[scalar-relativistic r2SCAN] an isolated pair of neutral O and Kr atoms, lowest electronic state found, relative to the separate atoms (remark: not checked against measurements): pair potential V(r) at r = 0.45 Å = 825.3 eV, pair potential V(r) at r = 0.5 Å = 612.6 eV, pair potential V(r) at r = 0.6 Å = 357.5 eV, pair potential V(r) at r = 0.7 Å = 214.6 eV, pair potential V(r) at r = 0.8 Å = 126.8 eV, pair potential V(r) at r = 0.9 Å = 73.87 eV
[scalar-relativistic MP2] pair of neutral Mo and Te atoms in vacuum, lowest electronic state found, relative to the separate atoms (remark: not checked against measurements): pair potential V(r) at r = 1.4 Å = 50.90 eV, pair potential V(r) at r = 1.5 Å = 33.33 eV, pair potential V(r) at r = 1.6 Å = 20.69 eV, pair potential V(r) at r = 1.8 Å = 6.676 eV, pair potential V(r) at r = 2 Å = 0.831 eV, pair potential V(r) at r = 2.2 Å = -1.410 eV